We ran r²SCAN on Ni3Si5P (P3m1) and found that its crystal density is 4.85 g cm⁻³, its cohesive energy is 4.79 eV atom⁻¹ and its total density of states (TDOS) at EF is 0.306 per eV per atom.
When sodium lead vanadium oxide (NaPbVO5) (#15) is calculated with r²SCAN+U, the crystal density is 5.35 g cm⁻³ and the ΔE vs. competing phases is 18 meV atom⁻¹.
We ran r²SCAN on Ca6Dy4As6S3 (#12) and found that its crystal density is 4.79 g cm⁻³ and its ΔE vs. competing phases is 91 meV atom⁻¹.
When YNiSn3 (Cmmm) is calculated with r²SCAN, the crystal density is 7.26 g cm⁻³, the ΔE vs. competing phases is 14 meV atom⁻¹, the cohesive energy is 4.18 eV atom⁻¹ and the total density of states (TDOS) at EF is 0.28 per eV per atom.
When ReTeSe (#2) is calculated with r²SCAN+rVV10, the crystal density is 9.38 g cm⁻³, the ΔE vs. competing phases is 80 meV atom⁻¹ and the cohesive energy is 4.65 eV atom⁻¹.
When iron arsenide (FeAs3) (#15) is calculated with r²SCAN, the crystal density is 6.57 g cm⁻³, the ΔE vs. competing phases is 47 meV atom⁻¹ and the cohesive energy is 3.37 eV atom⁻¹.
When LiGeSeS (P21/c) is calculated with r²SCAN+D4, the crystal density is 3.42 g cm⁻³ and the ΔE vs. competing phases is 54 meV atom⁻¹.
When cesium thorium phosphide (CsTh2P3) (#164) is calculated with r²SCAN+rVV10, the crystal density is 6.23 g cm⁻³, the ΔE vs. competing phases is 19 meV atom⁻¹ and the cohesive energy is 5.35 eV atom⁻¹.
Measurements on TeO2 (P41212) find a density of 5.9 g/cm³. When TeO2 (#3) is calculated with PBEsol, the crystal density is 5.50 g cm⁻³ and the ΔE vs. competing phases is 29 meV atom⁻¹.
When lithium titanium tantalum nitride (LiTiTa3N5) (#12) is calculated with r²SCAN, the crystal density is 11.11 g cm⁻³, the ΔE vs. competing phases is 17 meV atom⁻¹, the cohesive energy is 6.88 eV atom⁻¹ and the total density of states (TDOS) at EF is 0.04 per eV per atom.
We ran r²SCAN on manganese iron antimonide (Mn4FeSb4) (#12) and found that its crystal density is 6.82 g cm⁻³, its ΔE vs. competing phases is 97 meV atom⁻¹, its cohesive energy is 3.20 eV atom⁻¹ and its total density of states (TDOS) at EF is 0.36 per eV per atom.
When copper zinc selenide (CuZn32Se32) (#160) is calculated with r²SCAN, the crystal density is 5.27 g cm⁻³, the ΔE vs. competing phases is 44 meV atom⁻¹, the cohesive energy is 2.82 eV atom⁻¹ and the total density of states (TDOS) at EF is 0.06 per eV per atom.
We ran r²SCAN+rVV10 on Ba2MgH6 (P-3m1) and found that its crystal density is 4.05 g cm⁻³, its ΔE vs. competing phases is -28 meV atom⁻¹ and its cohesive energy is 2.85 eV atom⁻¹.
We ran r²SCAN on TiRe2 (I4/mmm) and found that its crystal density is 15.63 g cm⁻³, its ΔE vs. competing phases is 14 meV atom⁻¹, its cohesive energy is 6.98 eV atom⁻¹ and its total density of states (TDOS) at EF is 0.51 per eV per atom.
We ran r²SCAN+rVV10 on Ba2CBi (#55) and found that its crystal density is 5.37 g cm⁻³ and its cohesive energy is 4.38 eV atom⁻¹.
We ran LDA on intermetallic Ca7Pt3 (#186) and found that its crystal density is 5.49 g cm⁻³, its ΔE vs. competing phases is 35 meV atom⁻¹ and its total density of states (TDOS) at EF is 0.47 per eV per atom.
We ran r²SCAN on YTaC2 (Pnma) and found that its crystal density is 8.79 g cm⁻³, its ΔE vs. competing phases is 33 meV atom⁻¹, its cohesive energy is 7.43 eV atom⁻¹ and its total density of states (TDOS) at EF is 0.24 per eV per atom.
When NbSe2S2 (#12) is calculated with r²SCAN, the crystal density is 3.95 g cm⁻³, the ΔE vs. competing phases is 47 meV atom⁻¹ and the cohesive energy is 4.16 eV atom⁻¹.
When intermetallic Ti2NbOs2Au2 (#139) is calculated with r²SCAN, the crystal density is 14.39 g cm⁻³, the ΔE vs. competing phases is 124 meV atom⁻¹, the cohesive energy is 5.92 eV atom⁻¹ and the total density of states (TDOS) at EF is 0.68 per eV per atom.
We ran r²SCAN on L12 MgAg3 and found that its crystal density is 8.27 g cm⁻³, its ΔE vs. competing phases is 5 meV atom⁻¹, its cohesive energy is 2.70 eV atom⁻¹ and its total density of states (TDOS) at EF is 0.28 per eV per atom.
When yttrium gallium aluminum oxide (Y2GaAlO6) (#14) is calculated with r²SCAN, the crystal density is 5.81 g cm⁻³, the ΔE vs. competing phases is 23 meV atom⁻¹ and the cohesive energy is 6.49 eV atom⁻¹.
We ran r²SCAN+rVV10 on PtSbAs (#198) and found that its crystal density is 10.72 g cm⁻³, its ΔE vs. competing phases is 18 meV atom⁻¹ and its cohesive energy is 4.54 eV atom⁻¹.
We ran r²SCAN+rVV10 on thallium cadmium chloride (Tl3CdCl5) (#12) and found that its crystal density is 5.98 g cm⁻³, its ΔE vs. competing phases is 43 meV atom⁻¹ and its cohesive energy is 2.92 eV atom⁻¹.
We ran r²SCAN on lithium platinum titanium oxide (Li2Pt2Ti2O9) (#165) and found that its crystal density is 6.84 g cm⁻³, its ΔE vs. competing phases is 56 meV atom⁻¹ and its cohesive energy is 5.30 eV atom⁻¹.
When calcium praseodymium germanide (CaPrGe3) (#63) is calculated with r²SCAN, the crystal density is 5.59 g cm⁻³, the ΔE vs. competing phases is 51 meV atom⁻¹ and the total density of states (TDOS) at EF is 0.46 per eV per atom.
When copper tungsten oxide (Cu4WO5) (#82) is calculated with r²SCAN+U+rVV10, the crystal density is 6.41 g cm⁻³ and the ΔE vs. competing phases is 131 meV atom⁻¹.
When copper magnesium aluminum telluride (CuMg2AlTe4) (#82) is calculated with r²SCAN, the crystal density is 4.43 g cm⁻³, the ΔE vs. competing phases is 19 meV atom⁻¹ and the cohesive energy is 3.22 eV atom⁻¹.
When neodymium samarium tantalum oxide (NdSm2Ta3O12) (#13) is calculated with r²SCAN, the crystal density is 8.38 g cm⁻³ and the ΔE vs. competing phases is 0 meV atom⁻¹.
When yttrium iridium oxide (Y2IrO6) (#14) is calculated with r²SCAN, the crystal density is 6.60 g cm⁻³, the ΔE vs. competing phases is 38 meV atom⁻¹ and the cohesive energy is 6.07 eV atom⁻¹.
When Ag2CdSnSe2S2 (#10) is calculated with r²SCAN+rVV10, the crystal density is 6.67 g cm⁻³, the ΔE vs. competing phases is 46 meV atom⁻¹, the cohesive energy is 3.22 eV atom⁻¹ and the total density of states (TDOS) at EF is 0.22 per eV per atom.
When strontium bismuth selenide (SrBi2Se4) (#166) is calculated with r²SCAN+rVV10, the crystal density is 6.59 g cm⁻³, the ΔE vs. competing phases is 37 meV atom⁻¹ and the cohesive energy is 3.50 eV atom⁻¹.
We ran r²SCAN+rVV10 on TlGeTa2Te2 (#194) and found that its crystal density is 9.98 g cm⁻³, its cohesive energy is 4.88 eV atom⁻¹ and its total density of states (TDOS) at EF is 0.509 per eV per atom.